Calculated properties

We ran r²SCAN on Sc at the Al position in monoclinic Al7BN8 in Cm (ordered-alloy cell, site 4b, N coordination number 4, mean interatomic distance to these N atoms 1.90 Å) and found that its distance between Sc and its nearest neighbor N in the -2 charge state is 2.09 angstrom and its Sc off-site displacement, q = -2 is 0.19 angstrom.
When the reaction Zr(NMe2)* + F* + HNMe2(g) → Zr(NMe2)2* + HF(g) at a top Zr atom (originally bonded to 6 F; already out on the surface, 6.4 Å from its lattice site) on F-terminated m-ZrO2(-111) (18.0 F nm⁻²) (after surface restructuring, in a cell of 1.33 nm²) is calculated with r²SCAN+rVV10 (remark: not checked against measurements; includes a rearrangement of the surface; the surface has many rebuilt forms, and lower ones may exist; the surface is metastable, as it has a lower form), the ΔE_uptake of the ligand is 0.94 eV.
When Al on Ga's site next to Mg on Ga's site in beta-Ga2O3 in C2/m (charge 0, spin 1/2, on the Ga site with 6 O at a mean 2.00 Å and the Ga site with 6 O at a mean 2.00 Å, about C1 symmetry, nucleus: O with 2 Ga at 1.86 Å and 1 Al at 1.88 Å, 2.65 Å from the atom with the most spin) is calculated with HSE, the Fermi contact hyperfine coupling a_iso of ¹⁷O is -9.08 MHz, the ¹⁷O dipolar hyperfine coupling T (A∥ = a_iso + 2T) is -8.80 MHz, the e²qQ/h for ¹⁷O is 5.88 MHz, the nuclear quadrupole coupling asymmetry η is 0.12, the local spin population from Voronoi analysis is 0.048 electrons and the s-orbital spin population in the atom's PAW sphere is 0.002 electrons.
When the elementary step CO* → C* + O* on a CoSi(100) slab exposing both Co and Si and precovered with 3.4 CO/nm² (slab area 1.17 × 10⁻¹⁴ cm² per cell) is calculated with harmonic transition-state theory on rev-vdW-DF2 (remark: this method missed its lab check on clean surfaces' barriers; the surface itself rearranges), the log10 of the reverse rate constant in s⁻¹ at 300 °C, per site at unit coverages is 2.1.
When O-site N near the a-SiO2/a-InGaZnO4 interface (within non-crystalline InGaZnO4, 6.3 Å from interface no. 2) is calculated with r²SCAN (remark: one site in one model; the glass itself may hold the carrier; includes a wider rearrangement of the stack; an unsure charge correction; its depth differs with its charge; the same calculation in HSE06 missed its lab check), the Fermi level above the amorphous InGaZnO4 VBM at which charge states +5 and +3 have equal formation energy is 0.80 eV.
When the etch step (*Ge)2(*GeH)GeF + HF(g) + H2O(g) → (*Ge)2GeF2 + *GeH2 + H2O(g) (HF breaking the Ge-Ge dimer bond, with H2O as the proton's relay) on Ge(100)-(2×1):H with one H per dimer atom (simulation box with 1.28 nm² in-plane area) is calculated with transition-state theory on HSE06-D3(BJ)//r²SCAN+rVV10 with a ωB97M-V cluster correction (remark: r2SCAN+rVV10 missed its lab check on barriers), the log10 of the elementary-step rate constant in s⁻¹ from the adsorbed state at T = 25 °C is -11.4, the log10 of the elementary-step rate constant in s⁻¹ from the adsorbed state at T = 250 °C is -1.3 and the log10 of the elementary-step rate constant in s⁻¹ from the adsorbed state at T = 600 °C is 4.1.
When a complex of Cl at the C position and Ga at the Si position in 4H-silicon carbide (4H polytype, charge +1, spin 1/2, on the hexagonal site of C and the hexagonal site of Si, about Cs symmetry, nucleus: C with 4 Si at 1.83 to 1.91 Å, 1.83 Å from the atom with the most spin) is calculated with PBEsol on HSE06 geometries, the isotropic ¹³C hyperfine coupling constant is 23.8 MHz, the dipolar ¹³C hyperfine coupling constant T (A∥ = a_iso + 2T) is 1.37 MHz and the local spin population from Voronoi analysis is 0.027 electrons.
We ran harmonic transition-state theory on optB88-vdW//rev-vdW-DF2 on the Langmuir–Hinshelwood step H2O* + Cl* → HCl* + OH* on the (110) surface of Mo precovered with 8.9 Cl per nm² (slab area 1.12 × 10⁻¹⁴ cm² per cell) (remark: the same calculation in rev-vdW-DF2 missed its lab check on clean surfaces' barriers; the layer rearranges into a higher form than its reference, and a lower one may exist) and found that its log₁₀(k1/s⁻¹), forward step, per site with θ = 1 for each adsorbed reactant, T = 200 °C is 4.4, its log₁₀(k1/s⁻¹), forward step, per site with θ = 1 for each adsorbed reactant, T = 300 °C is 5.2, its log₁₀(k1/s⁻¹), forward step, per site with θ = 1 for each adsorbed reactant, T = 400 °C is 5.8 and its log10 of the reverse rate constant in s⁻¹ at 300 °C, per site at unit coverages is 4.2.
We ran HISS on a V_S–Cl pair near the amorphous Al2O3/1L MoS2 heterointerface (1.5 Å from interface 1, on the MoS2 monolayer side) (remark: one site in one model; one charge is only metastable; a broken-symmetry spin state; the same calculation in HSE06 missed its lab check) and found that its E(-1/-2) − Ev, 1L-MoS2 is 2.41 eV.
When interstitial F at the metastable form of the coincidence interface of C54 TiSi2(001) with N-terminated TiN(111) (one solute atom per 1.38 nm², matched at 7:19 surface cells, rotated by 4.2°, TiN strained by -3.1% and -3.6%, with a the shortest axis and c the longest) is calculated with GGA-PBEsol (remark: not checked against measurements; an idealized interface, with no sites tried inside the TiN; the clean interface may be only metastable), the segregation energy for the energetically preferred site, interstitial solute in bulk TiSi2 as reference (negative = stable segregation) is -3.02 eV.
We ran PBEsol ΔSCF on r²SCAN+rVV10 geometries on a C atom (bonded to H and 2 C) of intact adsorbed hexafluoroacetylacetone (enol) on bare, unpassivated (110) In0.5Ga0.5As (adsorbate coverage of 0.69 per nm²) (remark: its lab check passed, but had no case like this; the alloy is an ordered stand-in) and found that its binding energy Eb of the carbon 1s level with respect to the vacuum level of the surface without adsorbates (calibrated to one measured line) is 289.18 eV.
When a Zn atom (neighbours O at 1.86, 1.88 and 1.93 Å; nearest metal Zn at 2.86 Å; 2.34 Å from the defect) at an O vacancy (charge +2; the missing O was bonded to 2 In and 2 Zn; nearest metals Zn at 2.1 Å, Zn at 2.3 Å, In at 2.4 Å, In at 2.4 Å and Zn at 2.8 Å) in amorphous In-Zn oxide (In:Zn = 1:2) is calculated with LAK on r²SCAN geometries (remark: such values missed their lab check; a learned potential made the glass; includes a lasting rearrangement of the glass), the electric quadrupole interaction constant C_Q(⁶⁷Zn) is 52.6 MHz and the asymmetry parameter of the nuclear quadrupole interaction is 0.40.